DFT (r2SCAN) gives intermetallic TaOsIr (Pnma) a modulus of rigidity of 115 GPa and a modulus of elasticity of 302 GPa. DFT (r2SCAN) gives alpha-Li3N a modulus of rigidity of 37 GPa and a modulus of elasticity of 90 GPa.